{"compound": "alpha-GaN", "system": "Li incorporated on the Ga sublattice adjacent to S incorporated on the N sublattice, charge +1, spin 1, about Cs symmetry, nucleus: Ga with 4 N at 1.93 to 1.94 Å, 1.94 Å from the atom with the most spin, mean of 4 alike", "method": "HSE", "remark": "the isotropic part lacks core polarization", "smallest-magnitude principal value of the ⁶⁹Ga hyperfine tensor [MHz]": -50.0, "⁶⁹Ga A-tensor eigenvalue of intermediate magnitude [MHz]": -51.2, "⁶⁹Ga principal hyperfine coupling constant (largest in magnitude) [MHz]": -51.9}